Computed values

Compound  Space group  Case  Method  Volume [Å³/atom]
Al2Ga3InAs6  Cm, no. 8  -  MACE-MPA-0 (machine-learned potential)  25
Cr3Fe3Ga2C2  P-4m2  -  MACE-MPA-0 (machine-learned potential)  11
SbVS4  P-6m2, no. 187  FM spin arrangement  PBE+D3(BJ)  19
Ga3Sb2PAs4  R3m, no. 160  -  PET-OMat-S (machine-learned potential)  28